Calculated properties

Within MACE-MPA-0 (machine-learned potential), the (100) surface plane of PtPdSi (space group I-4m2, tetragonal) (4.1 Å thick layer) (remark: doubtful) is found to have a surface energy per unit area of 1.24 J m-2.

Within PET-OMat-S+D3(BJ) (machine-learned potential), the (110) surface of chalcopyrite AgGaS2 (space group I-42d) (6.1 Å film) is found to have a surface energy per unit area of 0.60 J m-2.

Within LDA, the v_Al^{0} defect in ordered In0.5Ga0.25Al0.25As (space group Pmm2, orthorhombic) (supercell of 32 atoms) (remark: doubtful: the moment doesn't fit the electron count, so bands are partly filled on this k-mesh) is found to have a total magnetic moment per cell of 0.727 μB and a largest atomic spin magnetic moment of 0.092 μB.

ordered Mg0.5Cd0.5ZnGeO4 (space group Imm2, orthorhombic) was studied in RPBE (remark: doubtful: it includes the strain energy of another functional's geometry), where its ΔE_mix vs. Imma CdZnGeO4 and Imma MgZnGeO4 equals 13.04 meV per atom.